{"compound": "In(CH3)2Cl···Sn(CH3)Cl3 product complex formed by gas-phase ligand exchange between In(CH3)3 and SnCl4", "system": "singlet state", "method": "ωB97M-V//ωB97X-D3(BJ)", "remark": "not checked against measurements", "relative enthalpy at 298 K (vs. separated reactants) [kJ/mol]": -145.4}
{"compound": "Hf0.5Zr0.5O2/SiO2/Si(001)", "system": "Hf atom (bonded to 5 O at 1.98 to 2.48 Å; 1.9 Å from the defect's centre; 0.8 Å into the amorphous SiO2 from the SiO2/Hf0.5Zr0.5O2 interface nearest the channel's lower face) at an O vacancy (charge 0; 0.1 Å into the amorphous SiO2 from the SiO2/Hf0.5Zr0.5O2 interface nearest the channel's lower face) in a stack", "method": "PBEsol ΔSCF on HSE06 geometries", "remark": "atoms' shifts narrowly missed their lab check; one small model of the interface; without the defect, a final state kept from drawing electrons into an empty level; a final state kept from drawing electrons into an empty level; the frozen core made Hf's shifts 21% too large in test molecules", "ΔBE (Hf 4f, same atom, with defect minus without) [eV]": -0.92, "Hf 4f binding-energy shift excluding final-state screening, vs. the same atom with no defect [eV]": -0.48, "Hf 4f ΔBE, final-state part (with defect minus without, same atom) [eV]": -0.44}
{"compound": "W(NtBu)2(NMe2)2 adsorbed on bare Pt(111)", "system": "coverage 0.60 per nm², intact", "method": "r2SCAN+rVV10", "adsorption-induced deformation energy of the surface [eV]": 0.59, "adsorbate deformation energy [eV]": 3.37, "interaction energy between the deformed adsorbate and the deformed surface [eV]": -7.95, "non-local dispersion part of the adsorption energy [eV]": -1.67}
{"compound": "bare Mo(110) surface", "system": "C atom (bonded to 3 H and C) of intact adsorbed HNEtMe, adsorbed at a surface density of 0.89 × 10¹⁴ per cm²", "method": "PBEsol ΔSCF on r2SCAN+rVV10 geometries", "remark": "not checked against measurements", "core-level C 1s binding-energy shift (relative to C bonded to 3 H and C in gaseous HNEtMe, after adding the adsorbate-free surface's work function) [eV]": -0.98}